[PBE+D3(BJ)] ordered Ga₂Se₁.₅Te₁.₅ in P2/m, No. 10: density of states within about 0.2 eV of the Fermi energy = 0.305 states/eV per atom
[GGA-PBEsol] Zr₂HfN₃ in Immm, No. 71, +1% biaxial strain in the (100) plane: density of states within about 0.2 eV of the Fermi energy = 0.323 states/eV per atom, total energy per atom referenced to zero strain = 3.950 meV/atom, mean in-plane stress σ_∥ (positive = tensile) = 5.226 GPa
[LAK] Zr₂SnCGe₂ in I4̄m2, No. 119, -4.5% biaxial strain in the (001) plane: density of states within about 0.2 eV of the Fermi energy = 0.456 states/eV per atom, total energy per atom referenced to zero strain = 25.10 meV/atom, mean in-plane stress σ_∥ (positive = tensile) = -3.113 GPa
[rSCAN] L12 Pd₃V (remark: not the ground state): density of states within about 0.2 eV of the Fermi energy = 0.818 states/eV per atom, avg. Fermi velocity v_F = 3.020 10⁵ m/s, spin polarization near the Fermi level = 62.82 %, maximum local spin moment = 1.589 Bohr magnetons
[GGA-PBE] η2-CuAl, +1.5% uniaxial strain along [001]: density of states within about 0.2 eV of the Fermi energy = 0.212 states/eV per atom, total energy per atom referenced to zero strain = 1.530 meV/atom, uniaxial tensile stress (negative in compression) = 2.340 GPa
[r²SCAN] cubic CaVO3 in Pm-3m, at 12 GPa: density of states within about 0.2 eV of the Fermi energy = 0.291 states/eV per atom, spin polarization near the Fermi level = 31.72 %
[WC] ZrS (zirconium monosulfide) in P4/nmm, No. 129: density of states within about 0.2 eV of the Fermi energy = 0.638 states/eV per atom, avg. Fermi velocity v_F = 5.121 10⁵ m/s
[r²SCAN] AlTaTiC in P3̄m1, No. 164, -1.5% biaxial strain in the (0001) plane: density of states within about 0.2 eV of the Fermi energy = 0.256 states/eV per atom
[GGA-PBEsol] AlCrW₂N₂ in P4mm, No. 99, -1% biaxial strain in the (001) plane: density of states within about 0.2 eV of the Fermi energy = 0.599 states/eV per atom, total energy per atom referenced to zero strain = 2.859 meV/atom, mean in-plane stress σ_∥ (positive = tensile) = -4.211 GPa
[GGA-PBE] SnTaS₂Se₂, nanosheet, +1.6% biaxial strain in its plane: density of states within about 0.2 eV of the Fermi energy = 0.396 states/eV per atom, total energy per atom referenced to zero strain = 3.909 meV/atom, average in-plane stress (tensile positive) = 1.036 N/m
[r²SCAN] FeB-type TiSi in Pnma, +3.6% biaxial strain in the (001) plane (remark: doubtful): density of states within about 0.2 eV of the Fermi energy = 0.296 states/eV per atom
[GGA-PBE] Ni₃Co₃FeMn in P4mm, No. 99: density of states within about 0.2 eV of the Fermi energy = 1.173 states/eV per atom, spin polarization near the Fermi level = -3.48 %, maximum local spin moment = 2.682 Bohr magnetons